Relaxed structures from a DFT study of Sr on Ga's site in GaAlSb2 (P-4m2)

They can include metastable forms and reference structures, such as a clean host or a free molecule. Learned potentials proposed many of the starting structures, and made any amorphous part.

A periodic cell (Al12Ga11Sb24Sr, charge -1), relaxed in DD-RSH-CAM with forces of up to 0.17 eV/Å left:
48
Lattice="-4.3383 -8.6766 -6.1288 4.3383 -8.6766 6.1288 -8.6766 4.3383 6.1288" pbc="T T T"
Al -6.441 -6.429 -3.121
Sb -6.515 -8.588 -1.568
Sb -2.139 -8.612 -1.604
Sb -6.461 -4.281 -1.562
Sb -2.088 -13.031 -1.482
Sb -2.162 -4.247 -1.533
Ga -4.306 -8.626 -0.076
Ga -8.653 -4.262 -0.091
Ga -8.681 -8.64 -0.018
Ga -4.321 -4.297 0.005
Ga 0.028 -13.237 0.06
Sr 0.083 -0.93 0.234
Sb -4.309 -10.786 1.441
Sb -0.014 -6.654 1.433
Sb 0.058 -15.387 1.527
Sb -0.014 -10.987 1.458
Sb -4.349 -6.482 1.5
Sb -8.682 -6.437 1.473
Sb -8.691 -2.118 1.497
Sb -4.362 -2.095 1.488
Sb -0.029 -3.239 2.325
Al -2.163 -10.802 3.018
Al 2.082 -10.766 3.05
Al -6.464 -10.73 2.971
Al 2.11 -6.45 3.022
Al -6.523 -6.442 3.046
Al -2.163 -6.444 3.024
Al -6.529 -2.075 3.039
Al -10.763 -6.513 3.128
Al -10.849 -2.067 3.051
Al -2.285 -2.14 3.135
Sb -6.422 -12.858 4.468
Sb -2.212 -8.621 4.54
Sb 2.143 -8.601 4.512
Sb -6.496 0.131 4.542
Sb -6.54 -8.622 4.575
Sb -6.505 -4.269 4.563
Sb -2.291 -4.332 4.66
Ga -0.007 -8.633 6.009
Ga -4.363 -8.621 6.099
Ga -8.675 -4.49 6.078
Ga -0.011 -4.315 6.074
Ga -8.667 -0.122 6.085
Ga -4.413 -4.356 6.217
Sb 0.049 -6.498 7.589
Sb -4.367 -6.517 7.727
Sb -4.366 -2.119 7.655
Al -2.092 -6.357 9.129

A periodic cell (Al12Ga11Sb24Sr, charge +1), relaxed in DD-RSH-CAM with forces of up to 0.15 eV/Å left:
48
Lattice="-4.3383 -8.6766 -6.1288 4.3383 -8.6766 6.1288 -8.6766 4.3383 6.1288" pbc="T T T"
Sr -4.26 -8.59 -5.059
Al -6.618 -6.395 -3.045
Sb -2.2 -8.685 -1.658
Sb -6.45 -8.676 -1.639
Sb -2.197 -13.101 -1.528
Sb -6.552 -4.27 -1.473
Sb -2.129 -4.251 -1.495
Ga -4.319 -8.7 -0.057
Ga -8.783 -4.333 -0.066
Ga -4.328 -4.335 -0.022
Sb -4.343 -10.847 1.492
Sb 0.019 -10.817 1.526
Sb 0.029 -6.61 1.529
Sb -8.667 -6.528 1.452
Sb -4.327 -6.521 1.457
Sb -8.693 -2.165 1.48
Sb -4.344 -2.148 1.454
Sb -0.006 -2.873 1.809
Sb -0.003 -14.334 1.935
Al -6.498 -10.938 3.043
Al -2.183 -10.845 3.03
Al -6.495 -6.517 2.98
Al -2.181 -6.519 3.018
Al -6.502 -2.187 2.981
Al -10.778 -6.631 3.058
Al -2.25 -2.261 3.062
Al -10.759 -2.039 3.106
Sb -6.437 -8.695 4.481
Sb -6.489 -4.354 4.521
Sb -6.43 -0.014 4.483
Sb -2.181 -8.677 4.56
Sb -2.219 -4.402 4.621
Sb -6.667 -13.013 4.651
Sb 2.352 -8.684 4.728
Ga -8.626 -8.575 5.906
Ga 0.048 -8.669 5.99
Ga -8.664 -4.362 6.013
Ga -8.583 -0.183 5.962
Ga -4.337 -8.665 6.1
Ga -4.381 -4.376 6.147
Ga -0.03 -4.351 6.126
Ga -4.306 -0.038 6.066
Sb -0.041 -6.543 7.612
Sb -4.328 -2.186 7.632
Sb -4.347 -6.537 7.67
Al -6.483 -6.414 9.222
Al -2.173 -6.432 9.197
Al -6.47 -2.281 9.207

A periodic cell (Al12Ga11Sb24Sr, charge -1), relaxed in HSE06:
48
Lattice="-4.3383 -8.6766 -6.1288 4.3383 -8.6766 6.1288 -8.6766 4.3383 6.1288" pbc="T T T"
Al -2.186 -10.924 -3.038
Al -6.604 -6.516 -2.995
Sb -2.185 -13.121 -1.56
Sb -6.504 -8.743 -1.554
Sb -2.148 -8.691 -1.574
Sb -6.557 -4.337 -1.46
Sb -2.078 -4.286 -1.446
Ga -4.316 -8.671 -0.05
Ga -8.715 -4.358 0.016
Ga -4.323 -4.355 -0.014
Sr 0.045 -16.503 0.259
Sb -4.31 -10.856 1.443
Sb -0.004 -10.719 1.415
Sb -8.713 -6.56 1.52
Sb -4.345 -6.532 1.515
Sb -0.021 -6.387 1.474
Sb -8.695 -2.182 1.519
Sb -4.332 -2.185 1.501
Sb 0.037 -2.048 1.568
Sb -0.005 -14.124 2.287
Al -6.45 -10.961 2.998
Al -2.153 -10.911 3.012
Al -6.532 -6.567 3.034
Al -2.167 -6.55 3.046
Al 2.104 -6.614 3.02
Al -6.5 -2.21 3.038
Al -2.135 -2.24 3.038
Al -10.759 -2.11 3.161
Sb -6.394 -13.138 4.455
Sb -6.527 -8.766 4.536
Sb 2.108 -8.788 4.481
Sb -2.216 -8.749 4.552
Sb -6.516 -4.383 4.56
Sb -2.205 -4.393 4.589
Sb -6.507 -0.045 4.585
Ga -0.008 -8.754 6.006
Ga -4.374 -8.711 6.09
Ga -8.697 -8.563 6.063
Ga -4.361 -4.38 6.12
Ga -0.015 -4.381 6.1
Ga -8.677 -4.195 6.096
Ga -4.341 -0.051 6.116
Ga -8.62 0.179 6.191
Sb -4.35 -6.563 7.623
Sb 0.027 -6.597 7.557
Sb -4.347 -2.218 7.653
Al -6.555 -6.58 9.114
Al -2.123 -6.607 9.11

A periodic cell (Al12Ga11Sb24Sr, charge -1), relaxed in DD-RSH-CAM:
48
Lattice="-4.3383 -8.6766 -6.1288 4.3383 -8.6766 6.1288 -8.6766 4.3383 6.1288" pbc="T T T"
Al -2.193 -10.93 -3.043
Al -6.603 -6.523 -3.002
Sb -2.187 -13.127 -1.567
Sb -6.505 -8.748 -1.565
Sb -2.148 -8.701 -1.582
Sb -6.568 -4.344 -1.465
Sb -2.076 -4.29 -1.448
Ga -4.317 -8.672 -0.051
Ga -8.734 -4.362 0.014
Ga -4.328 -4.354 -0.016
Sr 0.052 -16.452 0.264
Sb -0.003 -10.709 1.422
Sb -4.31 -10.856 1.454
Sb -8.716 -6.561 1.527
Sb -4.347 -6.531 1.521
Sb -0.016 -6.371 1.483
Sb -8.699 -2.184 1.522
Sb -4.33 -2.183 1.509
Sb 0.038 -2.003 1.554
Sb -0.006 -14.094 2.312
Al -6.454 -10.979 3.001
Al -2.15 -10.917 3.014
Al -6.534 -6.577 3.034
Al -2.166 -6.553 3.043
Al 2.107 -6.628 3.029
Al -6.503 -2.219 3.034
Al -2.126 -2.242 3.03
Al -10.762 -2.118 3.16
Sb -6.429 -13.155 4.462
Sb -6.526 -8.779 4.527
Sb -2.209 -8.751 4.543
Sb 2.146 -8.799 4.495
Sb -6.516 -4.391 4.553
Sb -2.202 -4.393 4.58
Sb -6.509 -0.055 4.577
Ga 0.005 -8.757 6
Ga -4.37 -8.711 6.088
Ga -8.694 -8.556 6.061
Ga -4.36 -4.378 6.12
Ga -0.014 -4.38 6.102
Ga -8.676 -4.18 6.094
Ga -4.341 -0.052 6.115
Ga -8.615 0.201 6.195
Sb -4.35 -6.564 7.629
Sb 0.026 -6.6 7.559
Sb -4.35 -2.218 7.661
Al -6.553 -6.584 9.117
Al -2.124 -6.618 9.108
